## vacant N site near the interface of Si3N4 on both polar faces of Al0.25Ga0.75N, 1.4 Å into the amorphous Si3N4 from interface 2, the N face, (000-1), of Al0.25Ga0.75N against Si3N4, at a site bonded to 3 Si
hybrid DFT (HSE06) results
remark: one site in one model; not converged with the cell's size; this method missed its lab check
U_eff (q = 0): -1.12 eV

## Ga DB backed by three As atoms near the GaAs(110)/HfO2 interface, 0.9 Å into the GaAs from interface 2, the lower (110) face of GaAs against HfO2
hybrid DFT (HSE06) results
remark: one site in one model; this method failed its lab check on Si and SiC
U_eff (q = 0): 0.02 eV

## H interstitial near the interface of coherent Si0.5Ge0.5 on Si(001), 0.0 Å into the Si from interface 1, bonded to 1 Ge + 1 Si at charge +1, bonded to 1 Si at charge -1
HISS results
remark: one site in one model; the same calculation in HSE06 missed its lab check
U_eff (q = 0): -0.45 eV

## N on O's site in amorphous In-Ga-Zn oxide (In:Ga:Zn = 10:1:1), at an O site originally bonded to Ga at 1.86 Å, In at 2.18 Å, In at 2.24 Å, In at 2.28 Å
hybrid DFT (HSE06) results
remark: a learned potential made the glass; not checked against measurements, and a related check on crystals missed; a single hole may be bound too weakly; one site in one model
effective correlation energy U: -0.69 eV

## interstitial O2 molecule in amorphous In-Ga-Zn oxide (In:Ga:Zn = 5:1:3), at a site beside a void where it rests at charge 0 as a triplet O2 molecule, with O bonded to no metal, and O bonded to no metal
DD-PBE0 results
remark: a learned potential made the glass; not checked against measurements, and a related check on crystals missed; one site in one model; includes a lasting rearrangement of the glass
effective correlation energy U: 0.53 eV

## N occupying the oxygen site in amorphous 4:2:3 In-Ga-Zn oxide, at an O site originally bonded to Ga at 1.85 Å, In at 2.09 Å, In at 2.14 Å
HSE06 (relaxed in HSE06) results
remark: a learned potential made the glass; not checked against measurements, and a related check on crystals missed; one site in one model; includes a lasting rearrangement of the glass
effective correlation energy U: 0.75 eV

## N_O defect in a-In-Ga-O (In/Ga = 1/2), at an O site originally bonded to Ga at 1.85 Å, In at 2.12 Å, In at 2.19 Å, Ga at 2.21 Å
DD-PBE0 results
remark: a learned potential made the glass; not checked against measurements, and a related check on crystals missed; a single hole may be bound too weakly; one site in one model; a lower form of another sort isn't counted
effective correlation energy U: -2.89 eV

## vacant N site near the interface of Si3N4 on both polar faces of GaN, 1.2 Å into the amorphous Si3N4 from interface 1, the Ga face, (0001), of GaN against Si3N4, at a site bonded to 1 Ga + 2 Si
DFT (r2SCAN) results
remark: one site in one model; the same calculation in HSE06 missed its lab check
U_eff (q = +2): -0.51 eV
U_eff (q = +1): 2.14 eV
U_eff (q = 0): 0.18 eV

## near-interfacial oxygen vacancy in the Al2O3/Ge(001) system, 3.5 Å into the amorphous Al2O3 from interface 1, the upper (001) face of Ge against Al2O3, at a site bonded to 3 Al
DFT (r2SCAN) results
remark: one site in one model; includes a wider rearrangement of the stack; not converged with the cell's size; a lower structure may be missing; the same calculation in HSE06 missed its lab check
U_eff (q = +1): -1.61 eV

## amorphous indium gallium oxide (In:Ga = 2:1) with self-trapped holes forming a peroxide defect of charge +2, on atoms within a few Å of an O site at the top of the valence band, originally bonded to In at 2.02 Å, In at 2.07 Å, In at 2.14 Å
DFT (r2SCAN) results
remark: a learned potential made the glass; not checked against measurements, and a related check on crystals missed; a single hole may be bound too weakly; one site in one model
effective correlation energy U: -0.30 eV

## interstitial H near the interface of HfO2/SiO2 on Si(001), 0.2 Å into the amorphous SiO2 from interface 1, the upper (001) face of Si against SiO2, bonded to 2 Si at charge +1, bonded to 1 Si at charge -1
hybrid DFT (HSE06) results
remark: one site in one model; its depth differs with its charge; this method missed its lab check
U_eff (q = 0): -0.13 eV

## N on O's site in amorphous In-Zn oxide (In:Zn = 5:1), at an O site originally bonded to In at 2.04 Å, In at 2.07 Å, In at 2.11 Å
DD-PBE0 results
remark: a learned potential made the glass; not checked against measurements, and a related check on crystals missed; a single hole may be bound too weakly; one site in one model
effective correlation energy U: 0.05 eV

## an O vacancy near the interface of amorphous HfO2 on amorphous InGaZnO4, 0.0 Å into the amorphous HfO2 from interface 1, at a site bonded to 2 Hf + 1 In + 1 Zn
TASK results
remark: one site in one model; includes a wider rearrangement of the stack; not converged with the cell's size; a lower structure may be missing; the same calculation in HSE06 missed its lab check
U_eff (q = +1): -1.26 eV

## O2 as a molecular interstitial in an amorphous In2O3 matrix, at a site beside a void where it rests at charge 0 as a triplet O2 molecule, with O bonded to no metal, and O bonded to no metal
DD-PBE0 results
remark: a learned potential made the glass; not checked against measurements, and a related check on crystals missed; one site in one model
effective correlation energy U: 0.62 eV

## N occupying the oxygen site in amorphous 2:2:1 In-Ga-Zn oxide, at an O site originally bonded to Zn at 1.91 Å, In at 2.14 Å, In at 2.18 Å, In at 2.25 Å
HISS results
remark: a learned potential made the glass; not checked against measurements, and a related check on crystals missed; a single hole may be bound too weakly; one site in one model
effective correlation energy U: 0.79 eV

## N_O defect in a-Ga-Zn-O (Ga/Zn = 2/1), at an O site originally bonded to Ga at 1.85 Å, Ga at 1.92 Å, Zn at 2.20 Å, Zn at 2.24 Å
hybrid DFT (HSE06) results
remark: a learned potential made the glass; not checked against measurements, and a related check on crystals missed; a single hole may be bound too weakly; one site in one model; may include the glass's own relaxation
effective correlation energy U: 0.19 eV

## interstitial O in amorphous InGaZnO4 (cooled at 3 K/ps), at a site where it rests at charge 0 as a peroxide ion, with O bonded to Zn at 1.97 Å, Ga at 2.11 Å, In at 2.29 Å, and O bonded to Zn at 2.08 Å, Zn at 2.14 Å
DFT (r2SCAN) results
remark: a learned potential made the glass; not checked against measurements, and a related check on crystals missed; a single hole may be bound too weakly; one site in one model; includes a lasting rearrangement of the glass
effective correlation energy U: 0.00 eV

## amorphous indium zinc oxide (In:Zn = 1:3 in atomic ratio) with interstitial oxygen, at a site where it rests at charge 0 as a peroxide ion, with O bonded to Zn at 1.98 Å, In at 2.18 Å, and O bonded to Zn at 1.94 Å, Zn at 2.08 Å, In at 2.27 Å
DD-PBE0 results
remark: a learned potential made the glass; not checked against measurements, and a related check on crystals missed; a single hole may be bound too weakly; one site in one model; includes a lasting rearrangement of the glass
effective correlation energy U: -0.80 eV

## C on Si's site near the interface of nitrided SiO2 on 4H-SiC(11-20), 2.3 Å into the 4H-SiC from interface 2, at a site bonded to 3 C + 1 N
TASK results
remark: one site in one model; the same calculation in HSE06 missed its lab check
U_eff (q = 0): 3.44 eV
U_eff (q = -1): 0.12 eV

## N occupying the oxygen site in amorphous 2:1:3 In-Ga-Zn oxide, at an O site originally bonded to In at 2.05 Å, Zn at 2.16 Å, In at 2.28 Å, In at 2.29 Å
hybrid DFT (HSE06) results
remark: a learned potential made the glass; not checked against measurements, and a related check on crystals missed; a single hole may be bound too weakly; one site in one model
effective correlation energy U: -0.31 eV

## a Si vacancy near the interface of SiO2 on Si(001) (model 3), 3.3 Å into the Si from interface 2, at a site bonded to 4 Si
DFT (r2SCAN) results
remark: one site in one model; a nearby site is lower; a lower state of another sort isn't counted; the defect moves or rebonds away from this site; includes a wider rearrangement of the stack; the same calculation in HSE06 missed its lab check
U_eff (q = -1): -0.47 eV

## N occupying the oxygen site in amorphous 2:3:1 In-Ga-Zn oxide, at an O site originally bonded to Ga at 1.91 Å, Zn at 1.95 Å, Zn at 1.98 Å, In at 2.20 Å
DFT (r2SCAN) results
remark: a learned potential made the glass; not checked against measurements, and a related check on crystals missed; a single hole may be bound too weakly; one site in one model; includes a lasting rearrangement of the glass
effective correlation energy U: -0.03 eV

## interstitial O near the interface of amorphous Al2O3 on amorphous InGaZn4O7, 2.3 Å into the amorphous Al2O3 from interface 2, bonded to 3 Al at charge 0, bonded to 3 Al at charge -2
TASK results
remark: one site in one model; the defect moves or rebonds away from this site; not converged with the cell's size; the same calculation in HSE06 missed its lab check
U_eff (q = -1): -0.27 eV

## interstitial H atom near the interface of Al0.25Ga0.75N strained in-plane to GaN(0001), 5.2 Å into the Al0.25Ga0.75N from interface 2, the N face, (000-1), of GaN against Al0.25Ga0.75N, bonded to 1 Ga + 1 N at charge +1, bonded to 3 Ga at charge -1
HISS results
remark: one site in one model; the same calculation in HSE06 missed its lab check
U_eff (q = 0): -1.91 eV

## an O vacancy near the interface of amorphous Al2O3 on amorphous InGa3Zn2O8, 6.5 Å into the amorphous InGa3Zn2O8 from interface 2, at a site bonded to 1 Ga + 2 In + 1 Zn
hybrid DFT (HSE06) results
remark: one site in one model; a nearby site is lower; a lower state of another sort isn't counted; not converged with the cell's size; a lower structure may be missing; this method missed its lab check
U_eff (q = +1): -1.43 eV

## nitrogen incorporated in place of oxygen in the amorphous Ga2O3 network, at an O site originally bonded to Ga at 1.82 Å, Ga at 1.84 Å, Ga at 1.89 Å
HSE06 (relaxed in HSE06) results
remark: a learned potential made the glass; not checked against measurements, and a related check on crystals missed; one site in one model
effective correlation energy U: -0.51 eV

## vacant O site near the interface of (001)-oriented monoclinic HfO2 on amorphous SiO2, 1.5 Å into the monoclinic HfO2 from interface 1, at a site bonded to 3 Hf
TASK results
remark: one site in one model; the same calculation in HSE06 missed its lab check
U_eff (q = +1): 0.68 eV
U_eff (q = 0): 1.26 eV
U_eff (q = -1): 0.71 eV

## N on O's site in amorphous In-Zn oxide (In:Zn = 2:1), at an O site originally bonded to In at 2.04 Å, In at 2.05 Å, In at 2.11 Å
HISS results
remark: a learned potential made the glass; not checked against measurements, and a related check on crystals missed; a single hole may be bound too weakly; one site in one model; includes a lasting rearrangement of the glass
effective correlation energy U: 0.78 eV

## an O vacancy near the interface of SiO2 on GaN(1-100), 5.4 Å into the amorphous SiO2 from interface 2, at a site bonded to 2 Si
DFT (r2SCAN) results
remark: one site in one model; the same calculation in HSE06 missed its lab check
U_eff (q = +1): -0.63 eV

## three-Ga-backed N dangling-bond trap near SiO2 on polar-face Al0.25Ga0.75N, 1.1 Å into the Al0.25Ga0.75N from interface 2, the N face, (000-1), of Al0.25Ga0.75N against SiO2
DFT (r2SCAN) results
remark: one site in one model; the defect moves or rebonds away from this site; not converged with the cell's size; the same calculation in HSE06 failed its lab check on Si and SiC
U_eff (q = 0): 2.12 eV

## amorphous indium gallium zinc oxide (In:Ga:Zn = 1:2:1 in atomic ratio) with interstitial oxygen, at a site where it rests at charge 0 as a peroxide ion, with O bonded to In at 2.14 Å, In at 2.20 Å, and O bonded to Zn at 2.01 Å, Zn at 2.21 Å, In at 2.25 Å
HSE06 (relaxed in HSE06) results
remark: a learned potential made the glass; not checked against measurements, and a related check on crystals missed; one site in one model
effective correlation energy U: -1.28 eV

## near-interfacial H_i defect in an a-HfO2/a-InGa3Zn2O8 stack, 0.2 Å into the amorphous InGa3Zn2O8 from interface 1, bonded to 1 O at charge +1, bonded to 1 Hf + 1 Zn at charge -1
DFT (r2SCAN) results
remark: one site in one model; the same calculation in HSE06 missed its lab check
U_eff (q = 0): -3.18 eV